First-principles data

At the SevenNet-l3i5 (machine-learned potential) level, MnCu2 (P21/m) (remark: doubtful: it relaxed to a cell whose proportions differ from the given one's by over 8%) shows a V/N of 13 Å³/atom.
At the DFT-LDA level, Cs2MgSi (Cmcm) (remark: doubtful: the gap is so narrow that the bands may be inverted) shows a direction-averaged hole mass mh (harmonic mean) of 0.461 m_e.